First-principles data

the study of a defect (r2SCAN+rVV10, against HSE06's band edges) predicts that interstitial hydrogen in rhombohedral Mo₃PdS₁₄W₄ (R3) has a formation energy of the defect with the Fermi level at mid-gap, under growth conditions that favour it of 1.84 eV.
DFT (r2SCAN) gives tetragonal CoGa₂Sc₃ (P4/mmm) a bulk modulus B_0 of 90 GPa.
DFT (r2SCAN) gives the (130) surface of Ti3Ni2Si3 (Cmcm) (no spin) a surface formation energy of 2.0 J m⁻².
DFT (PBEsol) gives rhombohedral Hf₃N₈Sc₄W (R3̄m) a volume per atom of 11 Å³/atom.
DFT (r2SCAN) predicts that hexagonal PtZr (P6₃/mmc) has a total magnetic moment per atom of 0.0 Bohr magnetons per atom.
r2SCAN+rVV10 predicts that SnSi (F-43m) has a formation enthalpy of 0.1 eV per atom.
r2SCAN+U predicts that orthorhombic MgNi₂O₃ (Immm) has a volume per atom of 9 Å³/atom.
DFT (r2SCAN) gives TaCo (Pnma) a G of 88 GPa and an E of 231 GPa.
DFT (r2SCAN) predicts that orthorhombic CLa₁₁Ru₃₆Si₂₃Y (Amm2) has a total magnetic moment per atom of 0.0 Bohr magnetons per atom.
In the lab, O2Si (alpha, P3121) shows a formation enthalpy of -910.94 kJ/mol (298 K). DFT (r2SCAN) gives cubic O₂Si (Ia3̄d) a formation enthalpy of -3.0 eV per atom.
r2SCANh predicts that triclinic CuS₁₄TlZn₁₂ (P1) has a theoretical VBM–CBM gap of 1.8 eV.
Experiment gives CCaO3 (R-3c) a surface energy of 0.23 J/m² (experimental). DFT (r2SCAN) gives the (011̄2) face of rhombohedral CCaO₃ (R3m) (remark: perhaps lowered by a distortion) a surface formation energy of 0.6 J m⁻².
DFT (r2SCAN) gives triclinic O₁₄TiZn₁₃ (P1) a formation enthalpy of -1.7 eV per atom.
DFT (r2SCAN) predicts that the (111̄) face of monoclinic Ga₆GdO₃₆Y₁₇ (Cm) has a surface formation energy of 0.9 J m⁻².
r2SCAN+D4 predicts that rhombohedral SW (R3̄m) has a total magnetic moment per atom of 0.0 Bohr magnetons per atom.
DFT (r2SCAN) gives chalcopyrite Ga₀.₅Al₀.₅As a volume per atom of 23 Å³/atom.